Calculations on Pb4S2SeTe [Cmmm] with DFT-PBE (remark: without LO-TO splitting) yield a maximum zone-center phonon frequency (no LO-TO splitting) of 183 cm^-1. With PET-MAD-S 1.6 (machine-learned potential), we obtain for ordered HgS0.8Te0.2 [I-4m2, no. 119] (remark: without LO-TO splitting) a maximum zone-center phonon frequency (no LO-TO splitting) of 248 cm^-1. With DFT-PBE, we obtain for Ga2ScN3 [P63mc] (remark: without LO-TO splitting) a maximum zone-center phonon frequency (no LO-TO splitting) of 692 cm^-1. With MACE-MPA-0 (machine-learned potential), we obtain for InGa2AlS6 [Cm] (remark: without LO-TO splitting) a maximum zone-center phonon frequency (no LO-TO splitting) of 408 cm^-1. With DFT-PBE, we obtain for rock-salt HfN (at p = 3 GPa) (remark: without LO-TO splitting) a maximum zone-center phonon frequency (no LO-TO splitting) of 499 cm^-1. With DFT-PBEsol, we obtain for cubic AlP ((001) biaxial strain, ε = -2%) (remark: without LO-TO splitting) a maximum zone-center phonon frequency (no LO-TO splitting) of 451 cm^-1. In the lab, unstrained AlP (F-43m) shows a zone-centre TO phonon of 54.6 meV (300 K). Calculations on CaMg2Bi2 [P-3m1, no. 164] (-4.5% [11-20] uniaxial strain) with DFT-PBEsol (remark: without LO-TO splitting) yield a maximum zone-center phonon frequency (no LO-TO splitting) of 235 cm^-1. With DFT-PBEsol, we obtain for cubic MoC [Fm-3m, no. 225] (remark: without LO-TO splitting) a maximum zone-center phonon frequency (no LO-TO splitting) of 404 cm^-1.